Task: estimate the r2SCAN+rVV10 result for the reaction Mo(C6H6)2 → C12H11Mo* + H* (by C-H scission) at a full inhibitor layer of butanethiol (bound by BuSH → C4H9S* + ½ H2; 6.1 per nm²), less one molecule per cell, on bare W(110) (1.48 nm² cell) (remark: the inhibitors move aside, over an unknown barrier; the reference layer relaxed to a lower form).
Answer: Bader charge of the reacting C atom at the transition state -0.49 e and Bader charge of the reacting H atom at the transition state -0.15 e

Q: What does r2SCAN+rVV10 give for the reaction Ru(tmm)(CO)3 → C7H5O3Ru* + H* (by C-H scission; Ru(tmm)(CO)3 = tricarbonyl(trimethylenemethane)ruthenium) on bare Cu(110) (1.08 nm² cell)?
A: The Bader charge of the reacting C atom at the transition state is -0.34 e and the Bader charge of the reacting H atom at the transition state is -0.12 e.

Q: What does r2SCAN+rVV10 give for the reaction Hf(NMe2)4 → C8H23HfN4* + H* (by C-H scission, on the surface's metal atoms; Hf(NMe2)4 = tetrakis(dimethylamido)hafnium) at a full inhibitor layer of aniline (bound by aniline → C6H6N* + ½ H2; 3.9 per nm²), less one molecule per cell, on O-precovered Mo(110) (θ = 0.5 ML, threefold hollows, 2×1 structure) (1.82 nm² cell)?
A: The Bader charge of the reacting C atom at the transition state is 0.59 e and the Bader charge of the reacting H atom at the transition state is -0.30 e.

Q: What does r2SCAN+rVV10 give for the reaction Ru(EtCp)2 → C14H17Ru* + H* (by C-H scission; Ru(EtCp)2 = bis(ethylcyclopentadienyl)ruthenium) at a full inhibitor layer of (tert-butyl)(dimethylamino)dimethylsilane (bound by SiMe2(tBu)(NMe2) → SiC8H20N* + ½ H2; 1.9 per nm²) on bare Ru(0001) (1.57 nm² cell) (remark: an unconfirmed saddle; the inhibitors move aside, over an unknown barrier)?
A: The Bader charge of the reacting C atom at the transition state is -0.09 e and the Bader charge of the reacting H atom at the transition state is -0.06 e.